{"compound": "ZrCoNiZn", "space_group": "F222", "method": "DFT (PBEsol)", "remark": "doubtful: it relaxed to a cell whose proportions differ from the given one's by over 8%", "D(E) averaged from about 0.2 eV below to about 0.2 eV above EF [states/eV per atom]": 0.760, "mean Fermi velocity ⟨vF⟩ [10⁵ m/s]": 3.138}
{"compound": "MgBi2N", "space_group": "P63/mmc", "method": "r2SCAN meta-GGA", "remark": "doubtful", "D(E) averaged from about 0.2 eV below to about 0.2 eV above EF [states/eV per atom]": 0.381}
{"compound": "inverse Heusler Ti2FeGa", "system": "+2.4% uniaxial deformation along [111]", "method": "r2SCAN meta-GGA", "D(E) averaged from about 0.2 eV below to about 0.2 eV above EF [states/eV per atom]": 1.591, "mean Fermi velocity ⟨vF⟩ [10⁵ m/s]": 1.481, "strain energy Es [meV atom⁻¹]": 2.159, "uniaxial stress (tension positive) [GPa]": 2.408}
{"compound": "CoAg2Cu", "space_group": "P4/mmm", "system": "with the lattice vectors of CoPt2Cu", "method": "r2SCAN meta-GGA", "D(E) averaged from about 0.2 eV below to about 0.2 eV above EF [states/eV per atom]": 0.377, "degree of spin polarisation around EF [%]": -36.09, "c11 [GPa]": 283.0, "c12 [GPa]": 108.7, "c13 [GPa]": 170.9, "c33 [GPa]": 209.2}
{"compound": "Sr2CoGe", "space_group": "R3m", "system": "+1% uniaxial strain along [0001]", "method": "SG4", "D(E) averaged from about 0.2 eV below to about 0.2 eV above EF [states/eV per atom]": 1.030, "strain energy Es [meV atom⁻¹]": 0.256, "uniaxial stress (tension positive) [GPa]": 0.363}
{"compound": "hexagonal close-packed Sn", "method": "r2SCAN meta-GGA", "D(E) averaged from about 0.2 eV below to about 0.2 eV above EF [states/eV per atom]": 0.491, "energy relative to the I4/mmm phase [meV atom⁻¹]": 15.91}
{"compound": "Sc5Ag4Zn", "space_group": "P4/mmm", "method": "HSE06 hybrid DFT", "D(E) averaged from about 0.2 eV below to about 0.2 eV above EF [states/eV per atom]": 0.591}
{"compound": "SrScNi2Ga2", "space_group": "P-3m1", "system": "with the lattice vectors of SrScPt2Ga2", "method": "HSE06 hybrid DFT", "remark": "doubtful: a control may not isolate what it is meant to, or may not be quite as described", "D(E) averaged from about 0.2 eV below to about 0.2 eV above EF [states/eV per atom]": 0.435, "isotropic shear modulus μ (Hill approximation) [GPa]": 30.29, "Young's modulus (Voigt–Reuss–Hill average) [GPa]": 75.57, "c11 [GPa]": 122.4, "c12 [GPa]": 36.57, "c13 [GPa]": 17.65}
{"compound": "TiPd4Ge3", "space_group": "I4/mmm", "method": "HSE06 hybrid DFT", "D(E) averaged from about 0.2 eV below to about 0.2 eV above EF [states/eV per atom]": 0.288, "isotropic shear modulus μ (Hill approximation) [GPa]": 23.92, "Young's modulus (Voigt–Reuss–Hill average) [GPa]": 68.13, "c11 [GPa]": 206.4, "c12 [GPa]": 126.3, "c13 [GPa]": 129.2}
{"compound": "Pt5CuP", "space_group": "P4/mmm", "method": "rSCAN", "D(E) averaged from about 0.2 eV below to about 0.2 eV above EF [states/eV per atom]": 0.720}
{"compound": "ZrSc2Pt3In3", "space_group": "Amm2", "method": "HSE12", "D(E) averaged from about 0.2 eV below to about 0.2 eV above EF [states/eV per atom]": 0.362}
{"compound": "LaNiCoSn2", "space_group": "P4/nmm", "method": "DFT-LDA", "D(E) averaged from about 0.2 eV below to about 0.2 eV above EF [states/eV per atom]": 0.740, "degree of spin polarisation around EF [%]": 6.77, "maximum local spin moment [μ_B]": 0.618}
{"compound": "FeTi2Si2", "space_group": "P4/mbm", "system": "+1.5% isotropic strain within the (100) plane", "method": "BEEF-vdW", "D(E) averaged from about 0.2 eV below to about 0.2 eV above EF [states/eV per atom]": 0.594, "degree of spin polarisation around EF [%]": -9.00, "maximum local spin moment [μ_B]": 1.012}
{"compound": "Sc4PdNi3", "space_group": "R-3m", "system": "-3% isotropic strain within the (0001) plane", "method": "DFT (PBEsol)", "D(E) averaged from about 0.2 eV below to about 0.2 eV above EF [states/eV per atom]": 0.664, "strain energy Es [meV atom⁻¹]": 18.65, "avg. in-plane stress (+ = tension) [GPa]": -6.280}
{"compound": "L12 PdCu3", "method": "HSE12s", "remark": "doubtful: the k-mesh, or the interpolation on it, may be too coarse", "D(E) averaged from about 0.2 eV below to about 0.2 eV above EF [states/eV per atom]": 0.236, "mean Fermi velocity ⟨vF⟩ [10⁵ m/s]": 10.68}
{"compound": "Ti3Au5", "space_group": "P4/mmm", "method": "mBEEF", "D(E) averaged from about 0.2 eV below to about 0.2 eV above EF [states/eV per atom]": 0.591, "degree of spin polarisation around EF [%]": 29.01, "maximum local spin moment [μ_B]": 0.809}
{"compound": "BaMgSi", "space_group": "P63/mmc", "method": "DFT-LDA", "D(E) averaged from about 0.2 eV below to about 0.2 eV above EF [states/eV per atom]": 0.115}
{"compound": "Tl5AgO2Te", "space_group": "P4/mmm", "method": "r2SCAN meta-GGA", "D(E) averaged from about 0.2 eV below to about 0.2 eV above EF [states/eV per atom]": 0.171}
{"compound": "Cu3SbTe4", "space_group": "I-42m", "method": "r2SCAN meta-GGA", "D(E) averaged from about 0.2 eV below to about 0.2 eV above EF [states/eV per atom]": 0.297}
{"compound": "HfZr3Ni2Ge2Si2", "space_group": "Cm", "system": "-4.5% biaxial strain in the (010) plane, other dimensions held", "method": "DFT (PBEsol)", "D(E) averaged from about 0.2 eV below to about 0.2 eV above EF [states/eV per atom]": 0.502, "strain energy Es [meV atom⁻¹]": 84.49, "avg. in-plane stress (+ = tension) [GPa]": -20.96}
{"compound": "C3Si2", "space_group": "Imma", "method": "DFT (PBEsol)", "D(E) averaged from about 0.2 eV below to about 0.2 eV above EF [states/eV per atom]": 0.107}
{"compound": "MnP-type NiSi", "space_group": "Pnma", "system": "+3.6% shear strain between [001] and [100]", "method": "LAK", "D(E) averaged from about 0.2 eV below to about 0.2 eV above EF [states/eV per atom]": 0.264}
{"compound": "HfAuAg", "space_group": "I4mm", "method": "r2SCAN meta-GGA", "D(E) averaged from about 0.2 eV below to about 0.2 eV above EF [states/eV per atom]": 0.505, "mean Fermi velocity ⟨vF⟩ [10⁵ m/s]": 2.512, "c11 [GPa]": 158.3, "c12 [GPa]": 165.9, "c13 [GPa]": 114.3, "c33 [GPa]": 248.3}
{"compound": "NbTa2SiC4", "space_group": "P3m1", "method": "PBEsol+SOC", "D(E) averaged from about 0.2 eV below to about 0.2 eV above EF [states/eV per atom]": 0.390}
{"compound": "Al2CuInO5", "space_group": "P3m1", "system": "on the lattice of Sc2CuInO5", "method": "r²SCAN+rVV10", "D(E) averaged from about 0.2 eV below to about 0.2 eV above EF [states/eV per atom]": 0.324, "maximum local spin moment [μ_B]": 0.103}
{"compound": "Ir7In", "space_group": "Fm-3m", "method": "BLYP", "remark": "doubtful", "D(E) averaged from about 0.2 eV below to about 0.2 eV above EF [states/eV per atom]": 0.877}
{"compound": "YHgPb", "space_group": "P63mc", "method": "HSE06 hybrid DFT", "D(E) averaged from about 0.2 eV below to about 0.2 eV above EF [states/eV per atom]": 0.405}
{"compound": "Ca2Pd2Zn", "space_group": "Immm", "system": "+3.6% shear strain between [010] and [100]", "method": "r²SCAN+D3(BJ)", "D(E) averaged from about 0.2 eV below to about 0.2 eV above EF [states/eV per atom]": 0.394, "strain energy Es [meV atom⁻¹]": 3.135, "shear stress [GPa]": 1.398}
{"compound": "NbFe2Ni5", "space_group": "I4/mmm", "method": "r2SCAN meta-GGA", "D(E) averaged from about 0.2 eV below to about 0.2 eV above EF [states/eV per atom]": 0.627, "degree of spin polarisation around EF [%]": -75.33, "isotropic shear modulus μ (Hill approximation) [GPa]": 81.83, "Young's modulus (Voigt–Reuss–Hill average) [GPa]": 216.2, "c11 [GPa]": 353.4, "c12 [GPa]": 80.55}
{"compound": "MnGa2Al6", "space_group": "P-62m", "method": "HSE06 hybrid DFT", "remark": "doubtful", "D(E) averaged from about 0.2 eV below to about 0.2 eV above EF [states/eV per atom]": 0.223}
{"compound": "CoPdNi3", "space_group": "Imm2", "system": "-1.2% uniaxial strain along [001]", "method": "r2SCAN meta-GGA", "D(E) averaged from about 0.2 eV below to about 0.2 eV above EF [states/eV per atom]": 1.021, "degree of spin polarisation around EF [%]": -72.98, "maximum local spin moment [μ_B]": 2.021}
{"compound": "Y4CoCuS2", "space_group": "Amm2", "system": "+1.5% biaxial strain in the (001) plane", "method": "r2SCAN meta-GGA", "D(E) averaged from about 0.2 eV below to about 0.2 eV above EF [states/eV per atom]": 0.625, "strain energy Es [meV atom⁻¹]": 4.621, "avg. in-plane stress (+ = tension) [GPa]": 2.369}